Calculated properties

## B3-type AlN with cation-site occupancies of 4.17% Be and 4.17% Sn, zero pressure, one Al44Be2Sn2N48 SQS
LDA results
remark: not checked against measurements
E − Ewz: 50.1 meV per formula unit

## zb-BeO:Mg with Mg on 25% of cation sites, zero pressure, one Be36Mg12O48 SQS
PBEsol results
remark: not checked against measurements
E − Ewz: 48.6 meV per formula unit

## rock salt Zn0.67Mg0.33O with Se on 2.08% of the anion sites, zero pressure, one Zn32Mg16O47Se SQS
r2SCAN results
remark: the same calculation in r2SCAN+rVV10 missed its lab check
E − Ewz: 102.0 meV per formula unit

## zinc blende GaN with Sr on 8.33% of the cation sites and Ge on 8.33% of the cation sites, stress-free, one quasi-random Ga40Sr4Ge4N48 cell
LDA results
remark: not checked against measurements
E − Ewz: 1.4 meV per formula unit